Crystal, Symmetry, Theory, Result
triclinic LiMg2Hg2AlS6, #1, DFT-HSE06, calculated Eg 2.69 eV
rhombohedral strontium lead vanadium oxide SrPb2V2O8, #166, DFT-HSE06, calculated Eg (direct) 4.59 eV; bandgap calculated with spin–orbit coupling (SOC) 4.14 eV